ωB97M-V/C-PCM//B3LYP-D4 predicts that the oxidation of the Si-Si bond in the silicon cluster model SiF3-SiH2SiH3 by H2O2 in aqueous solution (1 M etchant, +3 explicit H2O, multi-step oxidation) (remark: this method missed its lab check; in ωB97M-V/SMD it lies below a neighboring minimum, so is no barrier from that side) has a G_rel of the 2nd TS (H transfer, 25 °C, reference: reactants at infinite separation) of 31.7 kJ mol⁻¹.
r²SCAN+rVV10 on rescaled rev-vdW-DF2 geometries gives one zirconium atom incorporated on the iridium sublattice of IrSi at 0.8 Å below the silicon-terminated (011) face (axes chosen so that b < a < c) (remark: the same calculation in rev-vdW-DF2 missed its lab check on pure metals; reference state: a whole plane shifted sideways, so it may depend on the slab's size) an energy change on moving the impurity to this site from an equivalent site 3.5 Å below the surface of -0.11 eV.